Formula & Space group & Method & Perceptual lightness L* & Colour parameter a* & b* value & CIE 1976 a,b chroma \\
\hline
CsCl-type LiAg & Pm-3m & r2SCAN meta-GGA & 96 & -1 & 2 & 2 \\
tetragonal Ba2Ir4Sn3Sb (barium iridium tin antimonide) & P-4m2, #115 & r2SCAN meta-GGA & 76 & 1 & 5 & 5 \\